DFT results

1. ordered Sn0.5Ge0.5O2 in #113: PBE0@PBE calculated E_gap 3.55 eV
2. ordered Cd0.5Zn0.5Se in #156, (11-20) slab, 12.4 Å film: r2SCAN ionization potential 5.97 eV